Calculated properties

CH3N(CH3)CH2CHNCH3 adsorbed on Al-terminated Ni2Al3(10-11) | rev-vdW-DF2 (remark: this method missed its lab check on binding energies) | harmonic free energy of adsorption at 10 Pa (200 °C) -1.47 eV | harmonic free energy of adsorption at 10 Pa (300 °C) -1.15 eV | harmonic free energy of adsorption at 10 Pa (400 °C) -0.84 eV
Rh(100) with adsorbed C2H4 | r2SCAN+rVV10//rev-vdW-DF2 (remark: the same calculation in rev-vdW-DF2 missed its lab check on binding energies) | harmonic free energy of adsorption at 10 Pa (200 °C) -0.50 eV | harmonic free energy of adsorption at 10 Pa (300 °C) -0.27 eV | harmonic free energy of adsorption at 10 Pa (400 °C) -0.03 eV
SiHI3 surface species on tetragonal MoSi2(110) with Mo and Si in the outermost layer | r2SCAN+rVV10//rev-vdW-DF2 (remark: the same calculation in rev-vdW-DF2 missed its lab check on binding energies; some starts fell apart, so it may be short-lived) | harmonic free energy of adsorption at 10 Pa (200 °C) -1.61 eV | harmonic free energy of adsorption at 10 Pa (300 °C) -1.34 eV | harmonic free energy of adsorption at 10 Pa (400 °C) -1.06 eV
CH3CCH adsorbed on Al/Ru-terminated RuAl(110) | r2SCAN+rVV10//rev-vdW-DF2 (remark: the same calculation in rev-vdW-DF2 missed its lab check on binding energies; the slab's lower magnetic state isn't used) | harmonic free energy of adsorption at 10 Pa (200 °C) -2.02 eV | harmonic free energy of adsorption at 10 Pa (300 °C) -1.75 eV | harmonic free energy of adsorption at 10 Pa (400 °C) -1.49 eV
CO* on Al/Cu-terminated η2-CuAl(001), Miller indices in the b < c < a setting | optB88-vdW//rev-vdW-DF2 (remark: the same calculation in rev-vdW-DF2 missed its lab check on binding energies) | harmonic free energy of adsorption at 10 Pa (200 °C) 0.30 eV | harmonic free energy of adsorption at 10 Pa (300 °C) 0.51 eV | harmonic free energy of adsorption at 10 Pa (400 °C) 0.73 eV
CoH(PF3)4 on Co/Si-terminated CoSi2(110) | optB88-vdW//rev-vdW-DF2 (remark: the same calculation in rev-vdW-DF2 missed its lab check on binding energies) | harmonic free energy of adsorption at 10 Pa (200 °C) 0.63 eV | harmonic free energy of adsorption at 10 Pa (300 °C) 0.90 eV | harmonic free energy of adsorption at 10 Pa (400 °C) 1.18 eV
atomic F adsorbed on Al/Cu-terminated θ-CuAl2(101) | r2SCAN+rVV10//rev-vdW-DF2 (remark: the same calculation in rev-vdW-DF2 missed its lab check on binding energies) | harmonic free energy of adsorption at 10 Pa (200 °C) -4.40 eV | harmonic free energy of adsorption at 10 Pa (300 °C) -4.20 eV | harmonic free energy of adsorption at 10 Pa (400 °C) -4.00 eV
CH3C(CH3)NH on Hf/N-terminated HfN(100) | rev-vdW-DF2 (remark: this method missed its lab check on binding energies) | harmonic free energy of adsorption at 10 Pa (200 °C) -0.46 eV | harmonic free energy of adsorption at 10 Pa (300 °C) -0.18 eV | harmonic free energy of adsorption at 10 Pa (400 °C) 0.09 eV
C6H6 adsorbed on the TiSi2 (131) facet terminated by silicon and titanium (C54 structure, a axis shortest, c axis longest) | optB88-vdW//rev-vdW-DF2 (remark: the same calculation in rev-vdW-DF2 missed its lab check on binding energies) | harmonic free energy of adsorption at 10 Pa (200 °C) -0.14 eV | harmonic free energy of adsorption at 10 Pa (300 °C) 0.11 eV | harmonic free energy of adsorption at 10 Pa (400 °C) 0.37 eV
CH3Cl on the Al-terminated (110) surface of D0₂₃ ZrAl3 | rev-vdW-DF2 (remark: this method missed its lab check on binding energies) | harmonic free energy of adsorption at 10 Pa (200 °C) 0.66 eV | harmonic free energy of adsorption at 10 Pa (300 °C) 0.85 eV | harmonic free energy of adsorption at 10 Pa (400 °C) 1.05 eV
cyclo[CH2CH2CH2CH2CH2CH2](ads) on Pt(111) | optB88-vdW//rev-vdW-DF2 (remark: the same calculation in rev-vdW-DF2 missed its lab check on binding energies) | harmonic free energy of adsorption at 10 Pa (200 °C) 0.22 eV | harmonic free energy of adsorption at 10 Pa (300 °C) 0.45 eV | harmonic free energy of adsorption at 10 Pa (400 °C) 0.68 eV
Al(N(CH3)2)2(Me-amd) adsorbate on the (Al,Rh)-terminated RhAl(110) slab, Me-amd: N,N'-dimethylacetamidinate | r2SCAN+rVV10//rev-vdW-DF2 (remark: the same calculation in rev-vdW-DF2 missed its lab check on binding energies) | harmonic free energy of adsorption at 10 Pa (400 °C) -0.22 eV
SiH3Cl adsorbed on the ScSi (010) face terminated by scandium and silicon (c axis shortest, b axis longest) | r2SCAN+rVV10//rev-vdW-DF2 (remark: the same calculation in rev-vdW-DF2 missed its lab check on binding energies; some starts fell apart, so it may be short-lived) | harmonic free energy of adsorption at 10 Pa (200 °C) -0.18 eV | harmonic free energy of adsorption at 10 Pa (300 °C) 0.07 eV | harmonic free energy of adsorption at 10 Pa (400 °C) 0.32 eV
[CH3][N]1[SiH]2[N]([CH3])[C]12[CH3] adsorbed on Ni(111) | optB88-vdW//rev-vdW-DF2 (remark: the same calculation in rev-vdW-DF2 missed its lab check on binding energies; some starts fell apart, so it may be short-lived) | harmonic free energy of adsorption at 10 Pa (200 °C) -2.17 eV | harmonic free energy of adsorption at 10 Pa (300 °C) -1.89 eV | harmonic free energy of adsorption at 10 Pa (400 °C) -1.62 eV
Al(acac)Cl2 adsorbed on Al-terminated NiAl(100), acac: acetylacetonate | optB88-vdW//rev-vdW-DF2 (remark: the same calculation in rev-vdW-DF2 missed its lab check on binding energies; an adsorbate has partly split) | harmonic free energy of adsorption at 10 Pa (200 °C) -2.18 eV | harmonic free energy of adsorption at 10 Pa (300 °C) -1.86 eV | harmonic free energy of adsorption at 10 Pa (400 °C) -1.55 eV
SiCl3N(CH3)2 on Si/Ti-terminated Ti5Si3(0001) | optB88-vdW//rev-vdW-DF2 (remark: the same calculation in rev-vdW-DF2 missed its lab check on binding energies; the program warned about an electronic state; some starts fell apart, so it may be short-lived) | harmonic free energy of adsorption at 10 Pa (200 °C) 0.31 eV | harmonic free energy of adsorption at 10 Pa (300 °C) 0.61 eV | harmonic free energy of adsorption at 10 Pa (400 °C) 0.90 eV
Al(CH3CH(CH2)CH3)2(Me-amd) adsorbed on Al/Ir-terminated IrAl(110), Me-amd: N,N'-dimethylacetamidinate | optB88-vdW//rev-vdW-DF2 (remark: the same calculation in rev-vdW-DF2 missed its lab check on binding energies) | harmonic free energy of adsorption at 10 Pa (400 °C) 0.02 eV
MeCpH adsorbed on Ir(100), MeCpH: 1-methylcyclopentadiene | rev-vdW-DF2 (remark: this method missed its lab check on binding energies) | harmonic free energy of adsorption at 10 Pa (200 °C) -1.62 eV | harmonic free energy of adsorption at 10 Pa (300 °C) -1.31 eV | harmonic free energy of adsorption at 10 Pa (400 °C) -1.01 eV
SiCl3N(C(CH3)(NCH3))(CH3) on the NiSi(010) surface terminated by both Ni and Si (axes b < a < c) | r2SCAN+rVV10//rev-vdW-DF2 (remark: the same calculation in rev-vdW-DF2 missed its lab check on binding energies; a lower, chelated state may have been missed) | harmonic free energy of adsorption at 10 Pa (200 °C) -0.42 eV | harmonic free energy of adsorption at 10 Pa (300 °C) -0.08 eV | harmonic free energy of adsorption at 10 Pa (400 °C) 0.25 eV
CH3Br adsorbed on W(110) | rev-vdW-DF2 (remark: this method missed its lab check on binding energies) | harmonic free energy of adsorption at 10 Pa (200 °C) 0.26 eV | harmonic free energy of adsorption at 10 Pa (300 °C) 0.48 eV | harmonic free energy of adsorption at 10 Pa (400 °C) 0.70 eV
SiI3N(CH3)2 adsorbed on the Si-terminated HfSi(210) surface (b < c < a) | rev-vdW-DF2 (remark: this method missed its lab check on binding energies; an adsorbate has partly split; some starts fell apart, so it may be short-lived) | harmonic free energy of adsorption at 10 Pa (200 °C) -1.14 eV | harmonic free energy of adsorption at 10 Pa (300 °C) -0.86 eV | harmonic free energy of adsorption at 10 Pa (400 °C) -0.59 eV